{"compound": "decomposition of *Ir(CH₂CHCH₂)(CO)₃ to *Ir(CH₂CHCH₂)(CO)₂ and *CO on NH-modified Ir(211) (NH coverage 7.7 nm⁻²)", "system": "slab cell with a surface area of 1.82 nm²", "method": "harmonic transition-state theory on r2SCAN+rVV10//rev-vdW-DF2", "remark": "the same calculation in rev-vdW-DF2 missed its lab check on clean surfaces' barriers; may be too fast, as any rise to the separated fragments isn't counted", "log10(sr) at 300 °C, with sr the reactive sticking coefficient without blocking by the layer": 0.0}
{"compound": "the reaction Rh(EtCp)(cod)* → Rh(cod)* + (EtCp)* on Rh(111) precovered with 10.2 H per nm²", "system": "1.57 nm² cell, cod: 1,5-cyclooctadiene", "method": "harmonic transition-state theory on optB88-vdW//rev-vdW-DF2", "remark": "the same calculation in rev-vdW-DF2 missed its lab check on clean surfaces' barriers; the path may rise further; any barrier to entering the layer is left out; only an estimate, as no saddle converged; may be too fast, as any rise to the separated fragments isn't counted", "log10(sr) at 300 °C, with sr the reactive sticking coefficient without blocking by the layer": 0.0}
{"compound": "*Si₂H₆ → *SiH₃SiH₂ + *H on Ru(0001) predosed with fluorine to 11.8 atoms nm⁻²", "system": "slab cell with a surface area of 1.02 nm²", "method": "harmonic transition-state theory on rev-vdW-DF2", "remark": "this method missed its lab check on clean surfaces' barriers; the barrier may be too high, as the path starts above the reactants' lowest state; any barrier to entering the layer is left out; an earlier saddle may be higher", "log10(sr) at 300 °C, with sr the reactive sticking coefficient without blocking by the layer": 0.0}
{"compound": "splitting of surface-bound AlI₃ into adsorbed AlI₂ and one iodine adatom on the aluminum-terminated (110) face of Al₃Ti precovered with 17.9 titanium atoms per square nanometer", "system": "slab cell with a surface area of 1.4 nm²", "method": "harmonic transition-state theory on r2SCAN+rVV10//rev-vdW-DF2", "remark": "the same calculation in rev-vdW-DF2 missed its lab check on clean surfaces' barriers; the surface itself rearranges; the program warned about an electronic state; the saddle is mainly another motion than the bond's breaking; may be too fast, as any rise to the separated fragments isn't counted; further bonds break past the saddle", "log10 γ at 300 °C, γ = reaction probability per gas-surface collision": 0.0}